Computed values

compound & symmetry & method & result \\
\hline
monoclinic Au$_3$Sb$_2$Sn$_2$ & C2/m, no. 12 & r2SCAN+rVV10 & mean atoms-in-molecules (AIM) basin volume for Au 24.5 Å^3; mean atoms-in-molecules (AIM) basin volume for Sn 22.9 Å^3; mean atoms-in-molecules (AIM) basin volume for Sb 26.1 Å^3 \\
monoclinic CrCuSrTe$_3$ & P2$_1$/m, no. 11 & r2SCAN+rVV10 & mean atoms-in-molecules (AIM) basin volume for Sr 19.9 Å^3; mean atoms-in-molecules (AIM) basin volume for Cu 14.6 Å^3; mean atoms-in-molecules (AIM) basin volume for Cr 12.4 Å^3; mean atoms-in-molecules (AIM) basin volume for Te 37.4 Å^3 \\
triclinic C$_{38}$H$_{28}$N$_2$O$_8$ & P$\bar{1}$, no. 2 & r2SCAN+rVV10 & mean atoms-in-molecules (AIM) basin volume for C 10.3 Å^3; mean atoms-in-molecules (AIM) basin volume for H 5.6 Å^3; mean atoms-in-molecules (AIM) basin volume for O 16.9 Å^3; mean atoms-in-molecules (AIM) basin volume for N 14.3 Å^3 \\
monoclinic S$_4$ScTl$_2$Y & P2/m, no. 10 & r2SCAN+rVV10 & mean atoms-in-molecules (AIM) basin volume for Tl 28.4 Å^3; mean atoms-in-molecules (AIM) basin volume for Y 14.2 Å^3; mean atoms-in-molecules (AIM) basin volume for Sc 10.4 Å^3; mean atoms-in-molecules (AIM) basin volume for S 28.3 Å^3 \\
monoclinic Co$_2$InSc$_8$ & C2/m, no. 12 & r2SCAN & mean atoms-in-molecules (AIM) basin volume for Sc 15.3 Å^3; mean atoms-in-molecules (AIM) basin volume for Co 35.2 Å^3; mean atoms-in-molecules (AIM) basin volume for In 44.1 Å^3 \\
MnAu3Te4 & P-43m & r2SCAN+rVV10 & mean atoms-in-molecules (AIM) basin volume for Mn 13.3 Å^3; mean atoms-in-molecules (AIM) basin volume for Au 25.4 Å^3; mean atoms-in-molecules (AIM) basin volume for Te 30.7 Å^3 \\
monoclinic Pd$_3$Sc$_2$Zn$_2$ & C2/m, no. 12 & r2SCAN & mean atoms-in-molecules (AIM) basin volume for Sc 10.7 Å^3; mean atoms-in-molecules (AIM) basin volume for Pd 21.4 Å^3; mean atoms-in-molecules (AIM) basin volume for Zn 15.3 Å^3 \\
monoclinic MnO$_6$PoSb & Cc, no. 9 & r2SCAN+U & mean atoms-in-molecules (AIM) basin volume for Mn 7.8 Å^3; mean atoms-in-molecules (AIM) basin volume for Sb 9.0 Å^3; mean atoms-in-molecules (AIM) basin volume for Po 16.0 Å^3; mean atoms-in-molecules (AIM) basin volume for O 13.4 Å^3 \\
brownmillerite Mn$_2$O$_5$Sr$_2$ & Ima2, no. 46 & r2SCAN+U & mean atoms-in-molecules (AIM) basin volume for Sr 15.8 Å^3; mean atoms-in-molecules (AIM) basin volume for Mn 9.5 Å^3; mean atoms-in-molecules (AIM) basin volume for O 14.0 Å^3 \\
monoclinic As$_4$Ni$_2$Pt$_2$Ti$_3$ & Pm, no. 6 & r2SCAN & mean atoms-in-molecules (AIM) basin volume for Ti 10.1 Å^3; mean atoms-in-molecules (AIM) basin volume for Ni 12.3 Å^3; mean atoms-in-molecules (AIM) basin volume for Pt 20.2 Å^3; mean atoms-in-molecules (AIM) basin volume for As 19.1 Å^3 \\
BaCo2P2 & P3221 & r2SCAN & mean atoms-in-molecules (AIM) basin volume for Ba 22.9 Å^3; mean atoms-in-molecules (AIM) basin volume for Co 13.3 Å^3; mean atoms-in-molecules (AIM) basin volume for P 18.8 Å^3 \\
Pd8GeBi2 & C2/m & r2SCAN & mean atoms-in-molecules (AIM) basin volume for Pd 16.8 Å^3; mean atoms-in-molecules (AIM) basin volume for Ge 12.7 Å^3; mean atoms-in-molecules (AIM) basin volume for Bi 20.0 Å^3 \\
ScCu3Zn9 & C2/m & r2SCAN & mean atoms-in-molecules (AIM) basin volume for Sc 12.1 Å^3; mean atoms-in-molecules (AIM) basin volume for Cu 13.3 Å^3; mean atoms-in-molecules (AIM) basin volume for Zn 14.4 Å^3 \\
AgBO2 & C2/c & r2SCAN+rVV10 & mean atoms-in-molecules (AIM) basin volume for Ag 20.3 Å^3; mean atoms-in-molecules (AIM) basin volume for B 1.2 Å^3; mean atoms-in-molecules (AIM) basin volume for O 13.1 Å^3 \\
monoclinic C$_{10}$H$_{14}$AgNO$_6$S & P2$_1$, no. 4 & r2SCAN+rVV10 & mean atoms-in-molecules (AIM) basin volume for Ag 22.4 Å^3; mean atoms-in-molecules (AIM) basin volume for C 9.9 Å^3; mean atoms-in-molecules (AIM) basin volume for O 17.9 Å^3; mean atoms-in-molecules (AIM) basin volume for N 14.1 Å^3; mean atoms-in-molecules (AIM) basin volume for H 3.8 Å^3; mean atoms-in-molecules (AIM) basin volume for S 5.0 Å^3 \\
hexagonal InZn$_3$Zr$_5$ & P6$_3$/mcm, no. 193 & r2SCAN & mean atoms-in-molecules (AIM) basin volume for Zr 18.1 Å^3; mean atoms-in-molecules (AIM) basin volume for Zn 21.5 Å^3; mean atoms-in-molecules (AIM) basin volume for In 24.3 Å^3 \\
monoclinic Au$_2$Cs$_2$Se$_4$Th & C2/m, no. 12 & r2SCAN+rVV10 & mean atoms-in-molecules (AIM) basin volume for Cs 37.1 Å^3; mean atoms-in-molecules (AIM) basin volume for Au 24.8 Å^3; mean atoms-in-molecules (AIM) basin volume for Th 21.3 Å^3; mean atoms-in-molecules (AIM) basin volume for Se 32.2 Å^3 \\
tetragonal Mg$_3$N$_4$SrTi & I4$_1$/a, no. 88 & r2SCAN & mean atoms-in-molecules (AIM) basin volume for Sr 17.1 Å^3; mean atoms-in-molecules (AIM) basin volume for Mg 5.3 Å^3; mean atoms-in-molecules (AIM) basin volume for Ti 8.6 Å^3; mean atoms-in-molecules (AIM) basin volume for N 19.7 Å^3 \\
monoclinic S$_4$Sr$_2$V & P2$_1$/m, no. 11 & r2SCAN+rVV10 & mean atoms-in-molecules (AIM) basin volume for Sr 18.9 Å^3; mean atoms-in-molecules (AIM) basin volume for V 10.0 Å^3; mean atoms-in-molecules (AIM) basin volume for S 31.2 Å^3 \\
cubic BCr$_2$Pt$_6$ & Fm$\bar{3}$m, no. 225 & r2SCAN & mean atoms-in-molecules (AIM) basin volume for Cr 10.5 Å^3; mean atoms-in-molecules (AIM) basin volume for Pt 17.5 Å^3; mean atoms-in-molecules (AIM) basin volume for B 4.6 Å^3 \\
Sr8Sb5S & I-4 & r2SCAN+rVV10 & mean atoms-in-molecules (AIM) basin volume for Sr 21.3 Å^3; mean atoms-in-molecules (AIM) basin volume for Sb 52.9 Å^3; mean atoms-in-molecules (AIM) basin volume for S 40.0 Å^3 \\
tetragonal Ca$_2$Ga$_3$GeIr$_4$ & P$\bar{4}$m2, no. 115 & r2SCAN & mean atoms-in-molecules (AIM) basin volume for Ca 13.3 Å^3; mean atoms-in-molecules (AIM) basin volume for Ir 24.7 Å^3; mean atoms-in-molecules (AIM) basin volume for Ga 13.7 Å^3; mean atoms-in-molecules (AIM) basin volume for Ge 15.9 Å^3 \\
rhombohedral Ga$_2$Mg$_2$Pt$_3$ & R$\bar{3}$m, no. 166 & r2SCAN & mean atoms-in-molecules (AIM) basin volume for Mg 6.1 Å^3; mean atoms-in-molecules (AIM) basin volume for Pt 25.5 Å^3; mean atoms-in-molecules (AIM) basin volume for Ga 13.0 Å^3 \\
ScNb2Al & P4/mmm & r2SCAN & mean atoms-in-molecules (AIM) basin volume for Sc 11.1 Å^3; mean atoms-in-molecules (AIM) basin volume for Nb 21.1 Å^3; mean atoms-in-molecules (AIM) basin volume for Al 20.2 Å^3 \\
monoclinic LiPaRb$_2$Te$_4$ & P2/m, no. 10 & r2SCAN+rVV10 & mean atoms-in-molecules (AIM) basin volume for Rb 29.9 Å^3; mean atoms-in-molecules (AIM) basin volume for Li 4.5 Å^3; mean atoms-in-molecules (AIM) basin volume for Pa 22.5 Å^3; mean atoms-in-molecules (AIM) basin volume for Te 50.7 Å^3 \\
rhombohedral Ag$_8$F$_6$Se & R$\bar{3}$, no. 148 & r2SCAN & mean atoms-in-molecules (AIM) basin volume for Ag 18.5 Å^3; mean atoms-in-molecules (AIM) basin volume for Se 20.3 Å^3; mean atoms-in-molecules (AIM) basin volume for F 12.9 Å^3 \\
LaZrF7 & P21 & r2SCAN & mean atoms-in-molecules (AIM) basin volume for La 17.9 Å^3; mean atoms-in-molecules (AIM) basin volume for Zr 9.9 Å^3; mean atoms-in-molecules (AIM) basin volume for F 16.6 Å^3 \\
orthorhombic Cu$_3$Pd$_5$ & Cmmm, no. 65 & r2SCAN & mean atoms-in-molecules (AIM) basin volume for Pd 15.3 Å^3; mean atoms-in-molecules (AIM) basin volume for Cu 11.1 Å^3 \\
PuO2(SO4) & P21/c & r2SCAN+U & mean atoms-in-molecules (AIM) basin volume for Pu 14.8 Å^3; mean atoms-in-molecules (AIM) basin volume for S 3.5 Å^3; mean atoms-in-molecules (AIM) basin volume for O 16.3 Å^3 \\
triclinic Cl$_8$Pa$_2$Tl & P$\bar{1}$, no. 2 & r2SCAN+rVV10 & mean atoms-in-molecules (AIM) basin volume for Tl 29.9 Å^3; mean atoms-in-molecules (AIM) basin volume for Pa 19.7 Å^3; mean atoms-in-molecules (AIM) basin volume for Cl 27.2 Å^3 \\
orthorhombic Am$_2$Cs$_2$KO$_{14}$Si$_4$ & Cmmm, no. 65 & r2SCAN & mean atoms-in-molecules (AIM) basin volume for Cs 35.7 Å^3; mean atoms-in-molecules (AIM) basin volume for K 17.7 Å^3; mean atoms-in-molecules (AIM) basin volume for Am 15.3 Å^3; mean atoms-in-molecules (AIM) basin volume for Si 2.8 Å^3; mean atoms-in-molecules (AIM) basin volume for O 17.0 Å^3 \\
orthorhombic CdCs$_2$Sn & Cmcm, no. 63 & r2SCAN & mean atoms-in-molecules (AIM) basin volume for Cs 45.4 Å^3; mean atoms-in-molecules (AIM) basin volume for Cd 40.9 Å^3; mean atoms-in-molecules (AIM) basin volume for Sn 55.7 Å^3 \\